Simulation summary

formula & symmetry & functional & length of lattice vector a [Å] & c-axis length [Å] \\
\hline
tungsten molybdenum vanadium sulfide (WMo2VS8) & P-6m2 & r2SCAN+D3(BJ) & 3.168 & 24.53 \\